{"formula": "NH3 adsorbed on Ru(10-15) precovered with 1.2 dmbd per nm²", "case": "1.69 nm² cell, dmbd: 2,3-dimethylbutadiene", "xc": "r²SCAN+rVV10//rev-vdW-DF2", "remark": "the same calculation in rev-vdW-DF2 missed its lab check on clean surfaces; the clean surface's cell may differ in width", "change in adsorption energy from the clean surface (positive if weaker) [eV]": 0.15}